Simulation summary

stishovite (silica) [P4_2/mnm, no. 136]; DFT-r2SCAN; formation energy from the elements -2.88 eV per atom [experimental value: formation enthalpy = -3.0207 eV/atom (stishovite, 298 K)]